Computed values

Task: estimate the r2SCAN result for Y2AgGe2 (P4/mbm).
Answer: N(E) within ~0.4 eV of EF 0.402 states/eV per atom

Task: estimate the optB86b-vdW result for As substituting for Ge in Mn2Ge (P63/mmc) (25% As).
Answer: N(E) within ~0.4 eV of EF 1.001 states/eV per atom, degree of spin polarisation around EF -11.42 %, total magnetic moment per cell 14.26 Bohr magnetons and largest single-site spin moment (m_max) 1.907 Bohr magnetons

Q: What does r2SCAN+SOC give for a Ga_B center in β-tungsten monoboride (substitution level 1/14) (remark: doubtful: it includes the strain energy of another functional's geometry)?
A: The energy of substitution is 3.24 eV.

Q: What does SevenNet-0+D3(BJ) (machine-learned potential) give for Ba3SrN2FBr (Pm)?
A: The ΔEf is -1.66 eV atom⁻¹.